DFT results

Task: estimate the harmonic transition-state theory on optB88-vdW//rev-vdW-DF2 result for bond scission in HCOOH* to give HCO* and OH* on Mo(110) with a pre-existing C6H6 adlayer of density 1.7 nm⁻² (lateral cell area: 1.75 nm²) (remark: the same calculation in rev-vdW-DF2 missed its lab check on clean surfaces' barriers; any barrier to entering the layer is left out).
Answer: log10 of the unblocked reaction probability per gas-surface encounter at 300 °C (no blocking by the layer) 0.0

Task: estimate the HSE06-D3(BJ)//r2SCAN+rVV10 result for the etch step *Y + *OH + HBr(g) → *Y-Br + H2O(g) (HBr turning OH into H2O; once the site has reacted with 1 HBr) on bare (111)-oriented bixbyite Y2O3 surface (1.94 nm² slab model).
Answer: lowest unoccupied orbital energy ε_LUMO of the slab relative to E_vac (post-step, any volatile product removed) -2.39 eV

Task: estimate the PBEsol ΔSCF on r2SCAN+rVV10 geometries result for a surface Ta atom (bonded to 10 Ta, and to N of the adsorbate; 0.2 Å above the adsorbate-free surface's top heavy atom; one of 2 alike) beside intact adsorbed HfCp(NMe2)3 on pristine tantalum (110) substrate (adsorption density 0.81 nm⁻²) (remark: its lab check passed, but had no case like this; partly dissociated, with a bond stretched by over 18%).
Answer: BE(Ta 4f7/2) relative to the Fermi edge with single-line experimental calibration 21.97 eV and ΔBE(Ta 4f7/2) vs. the substrate peak 0.40 eV

Q: What does r2SCAN on r2SCAN+rVV10 geometries give for the reaction Si-O + CH3OH → Si-OCH3 + H-O of one molecule with one Si-O bond in organosilicate glass (SiCOH) with CH2 as a quarter of its bridges (modelled as Si32C16O48H32) (mean over 3 typical bonds) (remark: the same calculation in r2SCAN+rVV10 missed its lab check on reaction energies; the glass is a bond-switching model)?
A: The ΔrE relative to the infinitely separated molecule and glass, negative if exoergic is 1.45 eV.

Q: What does rev-vdW-DF2 give for F absorbed interstitially just under the Al-terminated NiAl(100) surface (most stable subsurface site within 2.15 Å of the surface, 1.5 F per nm²) (remark: this method missed its lab check on pure metals)?
A: The energy referenced to fluorine adsorbed on the surface is 3.89 eV.

Q: What does r2SCAN meta-GGA give for a Zn atom (bonded to 4 O; 3.79 Å from the defect) at interstitial H (charge +1; as a hydroxyl; nearest metals Ga at 2.4 Å, Zn at 2.4 Å, Ga at 2.7 Å, Ga at 2.7 Å and Zn at 2.9 Å) in amorphous Ga-Zn oxide (Ga:Zn = 1:1) (remark: not checked against measurements; a learned potential made the glass; includes a lasting rearrangement of the glass; without the cell's charged background, about 0.2 eV higher per unit of positive charge; with the core hole its sign may differ)?
A: The Zn 1s XPS binding energy shift (initial-state approximation) referenced to the mean of all Zn sites in the defect-free film is 0.42 eV and the Zn 1s binding energy shift without final-state effects, relative to the same atom in the absence of the defect is 0.01 eV.

Task: estimate the TASK result for an N vacancy with added OH near the interface of Si3N4 on the polar faces of GaN (amorphous Si3N4 on GaN(0001) (Ga face), interface no. 1, 1.2 Å from the interface into the Si3N4) (remark: one site in one model; the passivant doesn't stay bonded at the defect; the same calculation in HSE06 missed its lab check).
Answer: Et − Ev (+2/0), GaN 1.93 eV

Q: What does ωB97X-D3(BJ) give for the gas-phase abstraction Mo((CH3)3CN)2Cl2 + SiH3 → Mo((CH3)3CN)2Cl + SiH3Cl?
A: The ΔS of reaction at 1 bar and 298 K is 16.9 J/(mol K) and the ZPE correction to ΔH_rxn is 7.8 kJ mol⁻¹.